Crystal	Space group	System	Functional	E_vac − E_VBM [eV]
CdCu2GeSSe3	Cm, monoclinic	(010)-oriented surface, t_film = 16.0 Å	PBEsol+D3(BJ)	5.3
ThCs2I6	-	slab model of the (111) surface, thickness: approx. 14 Å, indexing: ordered cell, substitution: Cl for outermost I	DFT-PBEsol	5.6
AuLa3S6	P-1, triclinic	(110)-oriented surface, t_film = 3.6 Å	DFT-r2SCAN	5.4
Tl2SeCl2Br4	I4/m, tetragonal	(101)-oriented surface, t_film = 17.4 Å	DFT-PBEsol	6.6